Calculated properties

Formula	Symmetry	Case	Functional	Remark	Result
decomposition of SiH2I2* to SiH2I* + I* over silicon-terminated Mo3Si(110) with preadsorbed bromine (7.4 atoms/nm²)	-	periodic surface cell of 1.35 square nanometres	RPBE//rev-vdW-DF2	the layer rearranges into a higher form than its reference, and a lower one may exist; it binds differently on the clean surface	energy of the transition state less that on the clean surface, both relative to the gas 3.90 eV
amorphous In-Ga-Zn oxide (In:Ga:Zn = 1:3:2)	-	Zn atom (bonded to 4 O at 1.98 to 2.18 Å), defect-free, quenched sample 8	DFT (r2SCAN)	such values missed their lab check; a learned potential made the glass	quadrupole coupling C_Q of ⁶⁷Zn -14.1 MHz; field-gradient asymmetry η 0.87
polar orthorhombic (Pca21) HfO2 with Al on 3.12% of the cation sites and P on 3.12% of the cation sites	-	stress-free, one quasi-random Hf30AlPO64 cell, uniform polarization reversal with oxygen crossing the cation planes, through Pbcm	r²SCAN+rVV10	a more distorted form of the stress-free polar phase is lower	volume per cation site (at the transition state) 32.27 Å³; computed band gap (at the transition state) 4.41 eV
cubic O3Y2	-	N incorporated on the O sublattice adjacent to Si incorporated on the Y sublattice, q = 0, 6-fold coordinated Y site, host Y–O bond lengths 2.25–2.33 Å	DFT (r2SCAN)	-	Bader charge of O (mean over 2 atoms 2.2 Å from the defect's centre) -1.59 e; Bader charge of O (one atom 2.3 Å from the defect's centre) -1.59 e; Bader charge of O (mean over 2 atoms 2.9 Å from the defect's centre) -1.42 e; Bader charge of Y (mean over 2 atoms 3.0 Å from the defect's centre) 2.18 e; Bader charge of Y (one atom 3.1 Å from the defect's centre) 2.18 e; Bader charge of Y (one atom 3.6 Å from the defect's centre) 2.19 e
GaMe3 adsorbed on AlN(0001), with OH on three in four of the top Al atoms and H2O on the rest	-	adsorbed as the whole molecule, 1.00 per square nanometre	r²SCAN+rVV10	the slab has an unscreened polarization field; the surface is metastable, as it has a lower form; a bond of the surface opens	net Bader charge on the adsorbate -0.03 e; vacuum level shift on adsorption 0.47 eV
V2AlC	P63/mmc	O migration by the interstitial mechanism, in the slowest direction, along [001]	PBEsol + harmonic transition-state theory on rescaled r²SCAN geometries and vibrations	not checked against measurements; one saddle of the network is mostly a move of host atoms, with an assumed prefactor	log10 of the diffusivity in m²/s (100 °C) -78.6; log10 of the diffusivity in m²/s (400 °C) -45.9; log10 of the diffusivity in m²/s (800 °C) -30.8; activation energy of diffusion (Arrhenius slope at 400 °C) 5.44 eV; log10 of the diffusion prefactor D0 in m²/s (400 °C) -5.2
alpha-TeO2	P41212	Y on Te's site	hybrid DFT (HSE06)	-	distance from the Y atom to its nearest neighbour, O (charge +1) 2.20 Å; displacement of the Y atom from the lattice site (charge +1) 0.63 Å
neutral aqueous hydrolysis of Zr(OH)F2–OZr(OH)3 (a cluster mimicking ZrO2) at the Zr–O bond	-	microsolvated by 3 additional waters, hydrolysis in pure water	LC-ωPBE-D3(BJ)/SMD//B3LYP-D4	this method missed its lab check; includes the metal's uptake of water; the metal may hold too few waters; forms with a further bridge, which can be much lower, were left out	Gibbs energy of the reactant complex relative to the separated reactants (25 °C) -102.8 kJ/mol; Gibbs energy of the transition state relative to the separated reactants (Zr-O breaks, 25 °C) -50.5 kJ/mol; Gibbs energy of the product complex relative to the separated reactants (25 °C) -67.0 kJ/mol